| compound | case | theory | remark | result |
|---|---|---|---|---|
| V_O with added N near the a-SiO2/a-InGaZnO4 interface (model 2) | 0.4 Å into the a-SiO2 from interface 1 | HSE | one site in one model | total spin moment in charge state +1 0.00 Bohr magnetons; shortest interatomic distance from the N atom to a bonded neighbour, O, charge state +1 1.491 Å; IAO atomic charge of N for the defect in charge state +1 -0.62 e |
| O vacancy near the interface of monoclinic HfO2(001) on amorphous SiO2 | distance from interface 2 into m-HfO2: 2.6 Å, site bonded to 4 hafnium atoms | HSE | one site in one model | total spin moment in charge state +2 0.00 Bohr magnetons; minimum hafnium–hafnium separation across the vacancy in the +2 charge state 3.62 Å |
| N substituting for S in free-standing monolayer 2H-WS2 | - | HSE | such sites, shapes and spins missed their lab check | μ_spin, net, at charge +1 0.0 Bohr magnetons; distance from N to the nearest W atom, charge state q = +1 1.98 Å; net atomic charge of N from Bader analysis, charge state +1 -1.25 e; μ_spin, net, at charge 0 1 Bohr magnetons; distance from N to the nearest W atom, charge state q = 0 2.00 Å; net atomic charge of N from Bader analysis, charge state 0 -1.24 e |
| vacant O site with NH introduced, near the interface of amorphous Al2O3 on amorphous InGaZnO4 | 1.5 Å into the a-InGaZnO4 from interface 1 | HSE | one site in one model | total spin moment in charge state +1 1 Bohr magnetons; peak single-atom spin from Hirshfeld population analysis, on N, in the +1 charge state 0.73 Bohr magnetons |
| C vacancy near the SiO2/4H-SiC interface, with SiO2 on both polar faces | 3.8 Å deep in 4H-SiC from interface 1, SiO2 on the (0001) Si face, 4-fold Si-coordinated site | HSE | one site in one model | total spin moment in charge state -2 0.00 Bohr magnetons; minimum silicon–silicon separation across the vacancy in the -2 charge state 2.49 Å |
| O vacancy with added 2 H near the interface of HfO2/SiO2 on Si0.75Ge0.25(001) strained to Si | 0.1 Å from SiO2/Si0.75Ge0.25 interface 1 on the upper (001) face of Si0.75Ge0.25, within the amorphous SiO2 | HSE | one site in one model; the passivant doesn't stay bonded at the defect | total spin moment in charge state +1 1 Bohr magnetons; peak single-atom spin from Hirshfeld population analysis, on Si, in the +1 charge state 0.50 Bohr magnetons |
| O vacancy with added N near the interface of orthorhombic Hf0.5Zr0.5O2(100) on amorphous SiO2 | 0.3 Å beyond interface 1, inside orthorhombic Hf0.5Zr0.5O2 | HSE | one site in one model; the passivant doesn't stay bonded at the defect | total spin moment in charge state +4 1 Bohr magnetons; shortest interatomic distance from the N atom to a bonded neighbour, O, charge state +4 1.127 Å; IAO atomic charge of N for the defect in charge state +4 0.05 e; peak single-atom spin from Hirshfeld population analysis, on N, in the +4 charge state 0.46 Bohr magnetons |
| F substituting for Te in free-standing monolayer 2H-MoTe2 | - | HSE | such sites, shapes and spins missed their lab check | μ_spin, net, at charge +1 0.0 Bohr magnetons; distance from F to the nearest Mo atom, charge state q = +1 2.23 Å; net atomic charge of F from Bader analysis, charge state +1 -0.76 e; μ_spin, net, at charge 0 1 Bohr magnetons; distance from F to the nearest Mo atom, charge state q = 0 2.15 Å; net atomic charge of F from Bader analysis, charge state 0 -0.77 e |
| nitrided SiO2 on Si(001) | Si dangling bond (backed by three Si, a model of the Pb1 centre) with added H near the interface, 0.6 Å into the Si from interface 2 | HSE | one site in one model | total spin moment in charge state 0 0.00 Bohr magnetons |
| V_O with added N near the a-Al2O3/a-InGaZn4O7 interface | 0.7 Å into the a-Al2O3 from interface 1 | HSE | one site in one model | total spin moment in charge state -1 0.00 Bohr magnetons; shortest interatomic distance from the N atom to a bonded neighbour, Al, charge state -1 1.781 Å; IAO atomic charge of N for the defect in charge state -1 -1.29 e |
| N DB with two Si back bonds near the Si3N4/(001) Si interface | 0.1 Å into the a-Si3N4 from interface 2 | HSE | one site in one model | total spin moment in charge state 0 1 Bohr magnetons; shortest interatomic distance from the N atom to a bonded neighbour, Si, charge state 0 1.652 Å; IAO atomic charge of N for the defect in charge state 0 -0.99 e; peak single-atom spin from Hirshfeld population analysis, on N, in the 0 charge state 0.29 Bohr magnetons |
| one Ne atom on free-standing monolayer 1H-WS2 with one S vacancy in the upper face | at the transition state for passing through | HSE06-D3(BJ) on r²SCAN+rVV10 geometries | - | total spin moment M_s 2 Bohr magnetons; size of the largest atomic moment that opposes the main one (in its PAW sphere) 0.15 μB; size of the largest atomic moment (in its PAW sphere) 0.70 μB; calculated occupied–unoccupied gap at the Brillouin-zone centre (80-atom periodic sheet) 0.84 eV |